Simulation summary

crystal	symmetry	system	method	remark	result
AlHI* ⟶ AlI* + H* at the Al-terminated (110) facet of γ-phase TiAl	-	-	RPBE//rev-vdW-DF2	no saddle, as the path falls straight to the products	energy barrier of the proposed pathway from the adsorbed reactant 0.24 eV
reaction SiBrI$_3$* → SiI$_3$* + Br* on HfSi(210)	-	-	non-spin-polarized r2SCAN+rVV10//rev-vdW-DF2 in VASP	the same calculation in rev-vdW-DF2 missed its lab check; these minima needn't be the lowest	forward barrier height from the neighbouring reactant-side minimum to the transition state -0.002 eV; reverse barrier from the local minimum just after the transition state 0.264 eV
hydroxylated ($\bar{1}$11) face of monoclinic-phase HfO$_2$ bearing 2.3 terminal and 2.3 bridging OH groups per square nanometer	-	surface Hf atom (bonded to 7 O, and to N of the adsorbate; 1.9 Å below the adsorbate-free surface's top heavy atom) beside reacted W(NtBu)2(NMe2)2 (turned into C12H31N4OW (with OH from the slab, on Hf and O)), coverage 0.57 × 10¹⁴ cm⁻²	r2SCAN on r2SCAN+rVV10 geometries	other products may be lower	Hf Bader charge (ground state) 2.63 e; QTAIM charge of Hf in the presence of the core hole, including the hole's charge 2.74 e
reactant-complex minimum on the gas-phase potential energy surface for the oxidative addition RhCl(PF3) + SiHCl3 → RhH(SiCl3)Cl(PF3)	-	spin multiplicity 3	PW6B95-D3(BJ)//ωB97X-D3(BJ)	not checked against measurements	enthalpy relative to the separated reactants at 298 K -48.1 kJ/mol
diffusion of the pair of substitutional Zn and a vacancy on Al sites along the Σ5 (310)[001] symmetric tilt grain boundary in CsCl-type IrAl	-	-	RPBE	not checked against measurements	migration barrier along [001] 0.93 eV; migration barrier along [1$\bar{3}$0] 3.72 eV; excess migration barrier over bulk for the easiest direction -1.35 eV; migration barrier in the easiest direction minus the bulk's, plus the segregation energy -1.03 eV
single Ir impurity in carbon-doped silicon oxide (SiCOH) with 25% CH$_2$ bridging	-	defect charge +1, ensemble average over cells	DD-PBE0 on r2SCAN geometries	not checked against measurements; the glass is a bond-switching model; a saddle is unconfirmed; a lower path may be missing	migration energy barrier to a distance of 10 Å, referenced to the lowest site 3.66 eV
CH$_3$C(C)NC* on Al/Co-terminated CoAl(110) precovered with 2.2 I*/nm²	-	lateral cell area: 0.91 nm²	r2SCAN+rVV10//rev-vdW-DF2	the same calculation in rev-vdW-DF2 missed its lab check on clean surfaces; the energy of spin polarization is rev-vdW-DF2's; the program warned about an electronic state; the slab's lower magnetic state isn't used	change in adsorption energy relative to the clean surface (positive = weaker binding) -0.15 eV
hafnium zirconium oxide HfZrO$_4$	Pc	Ga$_{Hf}$–Y$_{Zr}$ pair, ordered phase of the alloy, minimum-energy defect configuration at each q	HSE06	not checked against measurements	relaxation volume in charge state 0 8.6 Å³; rate of change of formation energy with (001) in-plane biaxial tensile strain at charge 0 -125 meV/%; dE_f/dε (uniaxial stress ∥ [100], tensile ε > 0, q = 0) 3 meV/%
zinc-blende AlAs	F-43m	Ni on Al's site, neutral, 3 unpaired electrons, 1e20 defects/cm³	HSE06 (partly with r2SCAN force constants) + T-matrix and Boltzmann transport	the same calculation in r2SCAN missed its lab check; leaves out scattering by the defect's spin or reorientation	average phonon-defect scattering rate at 0.5 THz due to the mass difference only 0.0029 ns⁻¹; average phonon-defect scattering rate at 1 THz due to the mass difference only 0.055 ns⁻¹; average phonon-defect scattering rate at 1.5 THz due to the mass difference only 0.39 ns⁻¹; average phonon-defect scattering rate at 2 THz due to the mass difference only 2.3 ns⁻¹; average phonon-defect scattering rate at 3 THz due to the mass difference only 15 ns⁻¹; average phonon-defect scattering rate at 4 THz due to the mass difference only 8.9 ns⁻¹
interstitial silver impurity in amorphous hydrogenated silicon-rich nitride (SiN:H, 13% H)	-	total charge -1, E$_F$ halfway between the band edges, sample mean over cells with the metal at each cell's lowest-energy site	DD-PBE0 on r2SCAN geometries	not checked against measurements; the glass is a bond-switching model	E$_{sol}$ (ref. free Ag atom) -0.64 eV
reaction HfH(cyclo[CCHCHCHCH])Cl* → HfHCl* + cyclo[CCHCHCHCH]* on Hf/N-terminated HfN(100)	-	-	optB88-vdW//rev-vdW-DF2	the same calculation in rev-vdW-DF2 missed its lab check; DFT didn't follow the whole path	activation barrier relative to the adsorbed reactant 2.00 eV
dimerized Si$_{0.5}$Ge$_{0.5}$(100)-(2×1) with all dimer atoms singly capped by chlorine	-	etch step (*Ge)2SiCl2 → the surface without it + SiCl2(g) (SiCl2 leaving; once the site has reacted with 1 HCl), at the Si that starts bonded to Cl at 2.05, Cl at 2.07, Ge at 2.40 and Ge at 2.41 Å, whose 2.41 Å bond breaks, whose 2.40 Å bond breaks, 1.22 nm² cell	RPBE//r2SCAN+rVV10	not checked against measurements; includes the strain of a crowded layer; one random arrangement of the alloy	energy of reaction to the adsorbed products, before desorption 0.94 eV
amorphous In-Ga-Zn-O (In:Ga:Zn = 1:1:2)	-	In atom (neighbours O at 2.11, 2.12, 2.16 and 2.21 Å; H at 1.92 Å; nearest metal Zn at 2.99 Å; 1.92 Å from the defect) at an O vacancy holding one H (charge 0; as H on metal; the missing O was bonded to 1 In, 1 Ga and 1 Zn; nearest metals In at 2.0 Å, Zn at 2.2 Å, Ga at 2.4 Å, Zn at 3.1 Å and Zn at 3.2 Å)	HSE06 on r2SCAN geometries	not checked against measurements; a learned potential made the glass; it may ionize in a larger cell; this method's Ga and In couplings were 30 to 70% too small in two measured radicals; the isotropic part lacks core polarization; this form is never the stable one in HSE06	isotropic ¹¹⁵In HFCC 1742 MHz; principal value of A(¹¹⁵In) with the smallest magnitude 1707 MHz; principal value of A(¹¹⁵In) with the second-largest magnitude 1708 MHz; principal ¹¹⁵In hyperfine coupling constant of greatest magnitude 1811 MHz
sinoite (N$_2$OSi$_2$)	-	Ni$_{Si}$, charge 0, spin 2, about C1 symmetry, nucleus: N with 2 Si at 1.75 to 1.76 Å and 1 Ni at 1.90 Å, 1.9 Å from the atom with the most spin	DD-PBE0 on HSE06 geometries	-	¹⁴N isotropic hyperfine coupling constant 15.7 MHz; ¹⁴N anisotropic hyperfine constant b (A∥ = a + 2b) 8.51 MHz; ¹⁴N quadrupole coupling constant e²qQ/h 4.41 MHz; spin density integrated over the atom's Voronoi cell 0.894 electrons
fluorinated anatase TiO2(101), with 5.2 terminal F and 5.2 bridging F per nm²	-	etch step *TiF + *O + HF(g) + H2O(g) → *TiF-F + *O-H + H2O(g), where F is shared with Ti (HF splitting its H-F bond over TiF and O, with H2O as the proton's relay), at a site with one Ti that starts bonded to O at 1.86, O at 1.93, O at 1.93, O at 1.96, O at 2.00 and F at 1.98 Å, 1.16 nm² cell	r2SCAN+rVV10	not checked against measurements; a barrierless path may exist; a higher saddle may lie on the way; the saddle covers only a later part of the step	energy barrier measured from the path's initial state 0.67 eV; transition state energy E$_{TS}$ referenced to the free reactants -0.40 eV; effective activation energy E$_a$,eff (largest rise from any state to any subsequent state, desorption included) 1.47 eV
2H-AlN	-	B$_{Al}$–Y$_{Al}$ pair, q = 0, point group Cs	PBEsol at r2SCAN's lattice	-	shortest B–N bond length at the defect 1.478 angstrom
an O vacancy near the interface of amorphous HfO2 on amorphous SiO2 (model 2)	-	1.2 Å into the amorphous SiO2 from interface 1, total charge 0, reaction: Si-Si + HF → Si-F + H-Si	RPBE + transition-state theory with a kT/h prefactor	one path at one site in one model; an end point may not be fully relaxed; may include a change elsewhere in the stack; the products have a lower arrangement; not checked against measurements	zero-point-corrected log10 of the reverse reaction rate in s⁻¹ at 125 °C -6.4; zero-point-corrected log10 of the reverse reaction rate in s⁻¹ at 400 °C 1.7
amorphous Hf0.5Zr0.5O2 on amorphous SiO2	-	O atom (bonded to 3 Hf at 2.00 to 2.21 Å; 3.5 Å from the defect's centre; 4.4 Å into the amorphous Hf0.5Zr0.5O2 from the interface) at interstitial H (charge -1; 3.0 Å into the amorphous Hf0.5Zr0.5O2 from the interface) in a stack	HSE06 ΔSCF	atoms' shifts narrowly missed their lab check; one small model of the interface	O 1s binding energy shift relative to the average inside the defect-free amorphous Hf$_{0.5}$Zr$_{0.5}$O$_2$ -0.53 eV
amorphous In-Ga-Zn-O (In:Ga:Zn = 1:4:1)	-	hydroxyl's O at interstitial H (charge -1; with two electrons trapped on metals)	LAK ΔSCF on r2SCAN geometries	a learned potential made the glass; without the cell's charged background, about 0.2 eV higher per unit of positive charge; some sites may ionize in a larger cell; some sites aren't minima in HSE06; most sites include a lasting rearrangement of the glass; most sites are probably less stable than at charge +1	O 1s XPS binding-energy shift from the element's average in the defect-free film (mean over the 4 sites with a bonding environment of 1 In, 1 Ga and 1 Zn) 1.06 eV
gas-phase ligand-exchange reaction RuOF$_4$ + SiH$_2$Cl$_2$ → RuOClF$_3$ + SiH$_2$ClF	-	-	PW6B95-D3(BJ) on a saddle from the learned potential OrbMol-v2	not checked against measurements; DFT didn't confirm this saddle	electronic energy of the transition structure in step 1 of the 2-step singlet mechanism referenced to the isolated reactants 12.7 kJ/mol
bare W(110)	-	C atom (bonded to H, 2 C and Ru; one of 5 alike) of intact adsorbed RuCpEt(CO)2, coverage 0.88 per nm²	r2SCAN on r2SCAN+rVV10 geometries	a charge-transfer final state, so the main line may lie higher	QTAIM charge of C in the presence of the core hole, including the hole's charge -1.23 e; number of electrons gained by the adsorbate on core-hole formation from Bader analysis, which overestimates the charge transfer 0.79
OH on S's site in free-standing monolayer MoSSe (Janus 2H)	-	-	HSE06	such values missed their lab check	charge-state transition level (0/1+) referenced to the VBM 1.40 eV; charge-state transition level (0/1+) under the CBM 0.70 eV; absolute (+1/0) transition level (vacuum level = 0) -4.67 eV
amorphous-phase Sc$_2$O$_3$	-	one N2 molecule, at one cell's bottleneck, in a ring of 4 Sc and 4 O atoms, centred 1.25 Å from the nearest atom of the undisturbed glass, closest contact N to O 2.25 Å	PBE0-D3(BJ) on r2SCAN+rVV10 geometries	not checked against measurements; a learned potential made the glass; bonds of the glass change; for the intact gas, which may also react with the glass; one of the path's saddles is unconfirmed, so the barrier may be too low; a lower path may be missing	energy barrier for permeation from the gas phase to the highest saddle point on the most favourable path through the glass 4.10 eV; overall diffusion barrier along the optimal minimum-energy path (MEP) through the glass, referenced to the lowest-energy site 2.85 eV
a shorted capacitor of polar (Pca21) Hf0.5Zr0.5O2 (001) between Ti-ended TiN(111) electrodes	-	8 cation planes thick, ordered alloy, rock-salt TiN strained to fit the film, single domain, polarization counted from cubic fluorite, with Ge in place of all the outermost cations at its top interface, polarized away from the top interface, planes counted from the interface that the polarization points away from	r2SCAN+rVV10	not checked against measurements; an interface reacted; the film became distorted at an interface	out-of-plane polar cation–anion displacement in cation layer 2 0.12 angstrom; out-of-plane polar cation–anion displacement in cation layer 3 0.17 angstrom; out-of-plane polar cation–anion displacement in cation layer 4 0.19 angstrom; out-of-plane polar cation–anion displacement in cation layer 5 0.19 angstrom; out-of-plane polar cation–anion displacement in cation layer 6 0.19 angstrom; out-of-plane polar cation–anion displacement in cation layer 7 0.12 angstrom